Simulation summary

[PBEsol+DMFT] monoclinic AgPd6Mn2 (001) surface (#12), 7.8 Å film (remark: not the ground state): highest long-lived on-site d-electron moment in the paramagnetic (PM) phase = 4.180 μB, maximum instantaneous local moment of a d shell = 4.247 μB
[PBEsol+DMFT] L12 Pt3Sn (Pm-3m), Ru substituting for Sn, 1 in 8: highest long-lived on-site d-electron moment in the paramagnetic (PM) phase = 1.920 μB, maximum instantaneous local moment of a d shell = 2.292 μB
[PBEsol+DMFT] alpha-V2Zn3O8: highest long-lived on-site d-electron moment in the paramagnetic (PM) phase = 0.017 μB, maximum instantaneous local moment of a d shell = 1.478 μB
[PBEsol+DMFT] RhZn2Ga (P63/mmc): highest long-lived on-site d-electron moment in the paramagnetic (PM) phase = 0.039 μB, maximum instantaneous local moment of a d shell = 1.061 μB, effective mass enhancement = 1.035
[PBEsol+DMFT] WMo2SnS8 (P-6m2), neutral S-on-Mo antisite, 48-atom cell: highest long-lived on-site d-electron moment in the paramagnetic (PM) phase = 0.185 μB, maximum instantaneous local moment of a d shell = 1.758 μB
[PBEsol+DMFT] Ni2CuIn (I-4m2), neutral In vacancy, 32-atom cell: highest long-lived on-site d-electron moment in the paramagnetic (PM) phase = 0.208 μB, maximum instantaneous local moment of a d shell = 0.990 μB
[PBEsol+DMFT] hexagonal Co3MnHf2 (#194) (remark: not the ground state): highest long-lived on-site d-electron moment in the paramagnetic (PM) phase = 1.814 μB, maximum instantaneous local moment of a d shell = 2.623 μB
[PBEsol+DMFT] cubic Mn2VAs (#225): highest long-lived on-site d-electron moment in the paramagnetic (PM) phase = 0.097 μB, maximum instantaneous local moment of a d shell = 1.847 μB
[PBEsol+DMFT] Fe4NiAl3 (Cmmm): highest long-lived on-site d-electron moment in the paramagnetic (PM) phase = 0.651 μB, maximum instantaneous local moment of a d shell = 1.825 μB, effective mass enhancement = 1.802
[PBEsol+DMFT] hexagonal AlV2Ti2N3 (#194), sulfur dopant on a nitrogen site (next to 6 Ti), 5.56% S: highest long-lived on-site d-electron moment in the paramagnetic (PM) phase = 0.495 μB, maximum instantaneous local moment of a d shell = 1.919 μB
[PBEsol+DMFT] cubic Ni2LiSi (#225), gallium dopant on a silicon site, 1 in 8: highest long-lived on-site d-electron moment in the paramagnetic (PM) phase = 0.083 μB, maximum instantaneous local moment of a d shell = 0.956 μB
[PBEsol+DMFT] rhombohedral PtPbNi2O6 (#146): highest long-lived on-site d-electron moment in the paramagnetic (PM) phase = 1.815 μB, maximum instantaneous local moment of a d shell = 1.877 μB
[PBEsol+DMFT] tetragonal Mn2Ge (#139): highest long-lived on-site d-electron moment in the paramagnetic (PM) phase = 2.047 μB, maximum instantaneous local moment of a d shell = 2.713 μB
[PBEsol+DMFT] low-temperature orthorhombic NiLa2O4: highest long-lived on-site d-electron moment in the paramagnetic (PM) phase = 1.801 μB, maximum instantaneous local moment of a d shell = 1.862 μB
[PBEsol+DMFT] Rh8Co (I4/mmm), (001) surface, 3.7 Å film (remark: not the ground state): highest long-lived on-site d-electron moment in the paramagnetic (PM) phase = 1.565 μB, maximum instantaneous local moment of a d shell = 1.917 μB, effective mass enhancement = 2.154
[PBEsol+DMFT] monoclinic CrTi5N6 (010) surface (#12), 8.9 Å film (remark: not the ground state): highest long-lived on-site d-electron moment in the paramagnetic (PM) phase = 1.588 μB, maximum instantaneous local moment of a d shell = 2.227 μB
[PBEsol+DMFT] tetragonal Ni2PdFe2Mn (110) surface (#123), 5.5 Å film: highest long-lived on-site d-electron moment in the paramagnetic (PM) phase = 3.943 μB, maximum instantaneous local moment of a d shell = 4.019 μB
[PBEsol+DMFT] tetragonal MnCrV2Ta2 (#99): highest long-lived on-site d-electron moment in the paramagnetic (PM) phase = 0.248 μB, maximum instantaneous local moment of a d shell = 1.908 μB, effective mass enhancement = 1.212
[PBEsol+DMFT] Co4Ni8Cu (C2/m), (100) surface, 3.9 Å film: highest long-lived on-site d-electron moment in the paramagnetic (PM) phase = 1.687 μB, maximum instantaneous local moment of a d shell = 1.902 μB, effective mass enhancement = 4.676
[PBEsol+DMFT] TiTa3W2N6 (P3m1), neutral N vacancy (site 1 of 6), 48-atom cell: highest long-lived on-site d-electron moment in the paramagnetic (PM) phase = 0.199 μB, maximum instantaneous local moment of a d shell = 1.438 μB
[PBEsol+DMFT] Co6Pd (P-3m1), Pt substituting for Co (site 2 of 6), 8.33% Pt: highest long-lived on-site d-electron moment in the paramagnetic (PM) phase = 1.531 μB, maximum instantaneous local moment of a d shell = 1.891 μB
[PBEsol+DMFT] Mg2Ni3As (R-3m), Mn substituting for Ni, 1 in 12: highest long-lived on-site d-electron moment in the paramagnetic (PM) phase = 2.895 μB, maximum instantaneous local moment of a d shell = 3.153 μB
[PBEsol+DMFT] tetragonal Ga3Co2Mn (#123), neutral manganese vacancy, 24-atom cell: highest long-lived on-site d-electron moment in the paramagnetic (PM) phase = 2.922 μB, maximum instantaneous local moment of a d shell = 3.208 μB
[PBEsol+DMFT] orthorhombic Rh2Ta (001) surface (#63), 7.8 Å film: highest long-lived on-site d-electron moment in the paramagnetic (PM) phase = 0.072 μB, maximum instantaneous local moment of a d shell = 1.259 μB, effective mass enhancement = 1.094
[PBEsol+DMFT] Pd2Se3 (Cmcm): highest long-lived on-site d-electron moment in the paramagnetic (PM) phase = 0.029 μB, maximum instantaneous local moment of a d shell = 0.806 μB
[PBEsol+DMFT] MnFe4Ni2Ga (Amm2): highest long-lived on-site d-electron moment in the paramagnetic (PM) phase = 1.979 μB, maximum instantaneous local moment of a d shell = 2.784 μB, effective mass enhancement = 3.100
[PBEsol+DMFT] Ni2InTaO6 (R3): highest long-lived on-site d-electron moment in the paramagnetic (PM) phase = 1.875 μB, maximum instantaneous local moment of a d shell = 1.911 μB
[PBEsol+DMFT] tetragonal Ga2TiZr2 (101) surface (#127), 6.6 Å film: highest long-lived on-site d-electron moment in the paramagnetic (PM) phase = 0.446 μB, maximum instantaneous local moment of a d shell = 1.690 μB, effective mass enhancement = 1.170
[PBEsol+DMFT] trigonal VBaAsO6 (#149): highest long-lived on-site d-electron moment in the paramagnetic (PM) phase = 0.019 μB, maximum instantaneous local moment of a d shell = 1.431 μB
[PBEsol+DMFT] tetragonal Pt4Co (#139), copper dopant on a cobalt site, 1 in 5: highest long-lived on-site d-electron moment in the paramagnetic (PM) phase = 1.548 μB, maximum instantaneous local moment of a d shell = 1.920 μB
[PBEsol+DMFT] IrRh4, (110) film, about 8 Å thick ({210} on the underlying cubic axes), with Pt for the outermost Rh: highest long-lived on-site d-electron moment in the paramagnetic (PM) phase = 0.151 μB, maximum instantaneous local moment of a d shell = 1.306 μB, effective mass enhancement = 1.131
[PBEsol+DMFT] Hf3TaMn2Au18 (I4mm): highest long-lived on-site d-electron moment in the paramagnetic (PM) phase = 3.845 μB, maximum instantaneous local moment of a d shell = 3.899 μB